Simulation summary

## gaseous TiCl3(acac), name: (acetylacetonato)trichlorotitanium
r²SCAN-D4//ωB97X-D3(BJ) results
remark: not checked against measurements
vertical ionization potential: 9.16 eV
adiabatic IE: 8.93 eV
E(neutral) − E(anion) with both at the neutral equilibrium geometry: 1.69 eV
adiabatic electron affinity: 1.92 eV
E(neutral) − E(anion) at the anion's equilibrium geometry: 2.30 eV

## saddle point for the gas-phase SiH2I2 + AlCl3 → SiHClI2 + AlHCl2 ligand-exchange reaction, via the spin-singlet route
ωB97X-D3(BJ) results
incipient Al–H bond distance: 1.61 angstrom
Mayer bond index for the forming Al-H bond: 0.62

## aqueous cleavage of the As-O bond of As(OH)2-OAs(OH)2 (a cluster model of the native oxide of a III-V compound of As) by H2O2 (keeping its O-O bond), adduct-free direct pathway, 1 M etchant, 3 added explicit waters
PBE0-D3(BJ)/SMD//B3LYP-D4 results
remark: this method missed its lab check; a lower path may exist
Gibbs free energy of activation ΔG‡ at 25 °C for the greatest climb from the reactants or any previously reached minimum: 79.5 kJ mol⁻¹
log10(k$_{Eyring}$/s⁻¹) per bond at 25 °C with 1 mol/L etchant: -1.1

## CsCl-type nickel monoaluminide, Re$_{Al}$ defect
PBEsol results
remark: not checked against measurements
isotropic elastic dipole (positive for lattice expansion): 3.3 eV

## Si substituting for Ni at the coincidence interface of Si-terminated NiSi2(111) with Ti-terminated TiN(111), one antisite atom per 0.88 nm², 7:12 coincidence of surface cells, 10.9° rotation, TiN strained by -2.8% and -2.8%
PBEsol results
remark: not checked against measurements; an idealized interface, with no sites tried inside the TiN
lowest segregation energy, referenced to a substitutional site in bulk NiSi$_2$ (negative values favour segregation): -1.02 eV

## amorphous In-Ga oxide (In:Ga = 3:1), O atom (of a hydroxyl; neighbours In at 2.20 Å (which has 6 O), In at 2.27 Å (6 O), In at 2.37 Å (5 O); H at 0.977 Å; 0.98 Å from the defect) at interstitial H (charge +1; as a hydroxyl; nearest metals In at 2.5 Å, In at 2.7 Å, In at 2.7 Å, In at 2.9 Å and In at 3.2 Å)
LAK with a full core hole on r²SCAN geometries results
remark: such values missed their lab check; a learned potential made the glass
O K-edge XAS onset shift vs. the same atom in the defect-free structure: 2.40 eV
O K-edge NEXAFS centroid shift referenced to the same atom without the defect: 1.04 eV

## the aqueous cleavage of the Zr-N bond of Zr(OH)3-NHZr(OH)3 (a cluster model of the oxidised surface of a nitride of Zr) by H2O2 (keeping its O-O bond), 3 further explicit waters, etchant at 1 mol/L, a path on which the metal first binds the new group
ωB97M-V/SMD//B3LYP-D4 results
remark: this method missed its lab check; in ωB97M-V/SMD it lies below a neighboring minimum, so is no barrier from that side; includes the metal's uptake of water; the metal may hold too few waters; forms with a further bridge, which can be much lower, were left out
Gibbs free energy of TS3 (Zr–O bond formation with H transfer) relative to the separated reactants at 25 °C: -160.0 kJ mol⁻¹

## gaseous Sb(OEt)3, name: triethoxoantimony
binary-encounter-Bethe (BEB) theory on Hartree-Fock orbitals with an ωB97M-V threshold results
remark: not checked against measurements
total electron-impact ionization cross section at 70 eV: 23.6 Å²
total electron-impact ionization cross section at 100 eV: 23.4 Å²
total electron-impact ionization cross section at 200 eV: 19.0 Å²
total electron-impact ionization cross section at 500 eV: 11.3 Å²
total electron-impact ionization cross section at 1000 eV: 6.92 Å²

## bare RuAl(110), C atom (bonded to F and 2 C, and to Ru of the surface; one of 2 alike) of intact adsorbed hexafluorobutadiene, coverage 1.00 per nm²
RPBE ΔSCF on r²SCAN+rVV10 geometries results
remark: its lab check passed, but had no case like this; at best metastable, as a reacted form is lower
C 1s core-level binding energy (CLBE, Fermi-level reference, aligned to one measured peak): 285.97 eV

## TaAs (I41md), free-standing 0.8 nm diameter [100] nanowire, 10 atoms per repeat, as Ta5As5
r2SCAN results
density of states at the Fermi level: 0.160 states/(eV atom)

## gas-phase dissociation ClO2F⁻ (much stretched) → ClO2⁻ + F
ωB97M-V//ωB97X-D3(BJ) results
remark: not checked against measurements
energy of dissociation at 0 K: 2.31 eV

## gas-phase reaction GeMe3(vinyl) → GeHMe3 + C2H2
PBE0-D3(BJ) results
remark: not checked against measurements
single-step barrier height in enthalpy at 298 K: 345.1 kJ mol⁻¹
ΔS^‡ for one step at 298 K, 1 bar: 2 J/(mol K)

## polar orthorhombic HfO$_2$ (space group 29) with cation-site Sr at 3.12% and compensating O vacancies on 1.56% of the O sublattice, epitaxially strained to the (001) plane of the polar phase at -1% biaxial strain, in its own lowest-energy orientation, single Hf$_{31}$SrO$_{63}$ SQS
HSE06 on r²SCAN+rVV10 geometries results
remark: not checked against measurements
shift of the highest occupied level from its position in the polar Pca2_1 film, using anion alignment: 0.00 eV
conduction-band offset relative to the polar Pca21 film (anion-aligned): 0.00 eV

## dried a-SiO$_2$ with strained, exposed Si sites and 1.4 free OH/nm², reaction Si3H8 → SiH2(SiH3)* + SiH3* (opening one of the surface's Si-O bonds), surface cell area 1.45 nm²
optB88-vdW//r²SCAN+rVV10 results
remark: not checked against measurements; one patch of a glass that a learned potential made; the slab has a lower form
ΔE, separated reactants → adsorbed products: -1.47 eV

## a Si dangling bond (backed by two Si and one O) near the interface of HfO2/SiO2 on Si(001), 0.5 Å into the Si from interface 4, the lower (001) face of Si against SiO2, total charge 0, reaction: Si-H + H2O → Si-OH + H2
r²SCAN + transition-state theory with a kT/h prefactor results
remark: one path at one site in one model; more than one step, with one saddle converged; not checked against measurements
log10 of the zero-point-energy-corrected forward reaction frequency in Hz (s⁻¹) at 125 °C: -15.7
log10 of the zero-point-energy-corrected forward reaction frequency in Hz (s⁻¹) at 400 °C: -3.8

## bixbyite In2O3 (Ia-3), Ni on In's site, on the In site with 6 O neighbours at a mean 2.18 Å, net spin 0 μB at charge +1 and 1 μB at charge 0
HSE06 + one-dimensional multiphonon theory results
remark: a lower electronic state was found; the host also self-traps holes; other routes probably dominate; such values missed their lab check badly, and real capture can be far faster
hole-capture cross section of the 0 charge state at 300 K, direct multiphonon process: 3e-16 cm²
hole-capture cross section of the 0 charge state at 150 K, direct multiphonon process: 4.9e-16 cm²
hole-capture cross section of the 0 charge state at 450 K, direct multiphonon process: 2.1e-16 cm²
hole trapping coefficient at 300 K via direct multiphonon emission, trap charge state 0 prior to capture: 1.6e-09 cm³/s
E$_a$ of the hole-capture cross-section σ$_p$(T) around 300 K (initial charge state q = 0): -0.02 eV

## gas-phase reaction InMe2 → InMe + Me
a collision-limit estimate on PBE0-D3(BJ) results
remark: not checked against measurements
log10 of the upper limit to the high-pressure-limit rate constant (s⁻¹) at 200 °C: 3.8
log10 of the upper limit to the high-pressure-limit rate constant (s⁻¹) at 300 °C: 6.0
log10 of the upper limit to the high-pressure-limit rate constant (s⁻¹) at 400 °C: 7.5

## splitting of a free TiClBr$_3$ molecule into neutral TiBr$_3$ and Cl fragments
CCSD(T)//ωB97X-D3(BJ) results
remark: not checked against measurements; some of this molecule's thresholds have a large triples correction
0 K bond dissociation energy: 4.01 eV

## gas-phase reaction Sb(SiMe3)3 → Sb(SiMe3)2 + SiMe3
a collision-limit estimate on ωB97M(2)//PBE0-D3(BJ) results
remark: not checked against measurements
log10 of the upper limit to the high-pressure-limit rate constant (s⁻¹) at 200 °C: -10.0
log10 of the upper limit to the high-pressure-limit rate constant (s⁻¹) at 300 °C: -4.7
log10 of the upper limit to the high-pressure-limit rate constant (s⁻¹) at 400 °C: -0.9

## amorphous In-Ga-Zn oxide (In:Ga:Zn = 2:1:1), O atom (bonded to 2 In, 1 Ga and 1 Zn; 3.76 Å from the defect) at interstitial H (charge -1; as H on metal; nearest metals Ga at 1.6 Å, In at 2.1 Å, Ga at 2.9 Å, Ga at 3.3 Å and Ga at 3.7 Å)
r2SCAN results
remark: not checked against measurements; a learned potential made the glass; usually not the lowest form at this charge; includes a lasting rearrangement of the glass; without the cell's charged background, about 0.2 eV higher per unit of positive charge; with the core hole its sign may differ
initial-state O 1s core-level binding energy shift relative to the O average in the defect-free film: -0.07 eV
initial-state ΔBE(O 1s) vs. the same atom without the defect: -0.16 eV

## bare α-Al2O3(0001), C atom (bonded to 3 H and C) of intact adsorbed EtCOOH, coverage 0.73 per nm²
r²SCAN ΔSCF on r²SCAN+rVV10 geometries results
remark: at best metastable, as a reacted form is lower
C 1s core-level binding energy (CLBE, from the surface's pre-adsorption vacuum level, aligned to one measured peak): 290.83 eV

## amorphous indium-zinc oxide (5:1 In:Zn), O atom (bonded to 3 In; 3.26 Å from the defect) at interstitial H (charge -1; as H on metal; nearest metals In at 1.9 Å, In at 1.9 Å, In at 2.1 Å, In at 3.0 Å and In at 3.2 Å)
HSE06 on r²SCAN geometries results
remark: such values missed their lab check; a learned potential made the glass; usually not the lowest form at this charge
C_Q (e²qQ/h) of ¹⁷O: 5.44 MHz

## aqueous Ti(OH)$_3$-OTi(OH)$_3$ + Cl⁻ reaction (Ti–O cleavage, TiO$_2$ cluster model), 3 additional explicit waters, etchant concentration 1 mol L⁻¹, via initial coordination of the entering ligand to the metal, not the lowest route located
ωB97M-V/SMD//B3LYP-D4 results
remark: this method missed its lab check; the metal has fewer neighbors than in many solids, so may react far more easily than its film; the metal may hold too few waters; ωB97M-V's barriers on metals are below measured ones; forms with a further bridge, which can be much lower, were left out
Gibbs free energy of activation ΔG‡ at 25 °C for the greatest climb from the reactants or any previously reached minimum: 61.7 kJ mol⁻¹

## Ba+Nb co-substituted ZrO$_2$ with the tetragonal P42/nmc structure (cation-site fractions: 3.12% Ba, 6.25% Nb), zero external stress, random alloy modelled by one Zr$_{29}$Nb$_2$BaO$_{64}$ SQS
r²SCAN+rVV10 results
remark: the tetragonal cell is distorted, and is tetragonal only on average
cell volume per cation: 34.14 Å³